DFT results

Crystal	System	Theory	Remark	sum of Ca atomic spin populations [electrons]	sum of F atomic spin populations [electrons]	sum of Hf atomic spin populations [electrons]	sum of O atomic spin populations [electrons]
monoclinic hafnia	F–Ca defect pair (F_O–Ca_Hf), q = 0, S = 1/2, 3-fold coordinated O site with a mean Hf–O distance of 2.08 Å, approximate C1 symmetry	r2SCAN on HSE06 geometries	this charge is never the stable one	0.01	0.00	-0.02	1.01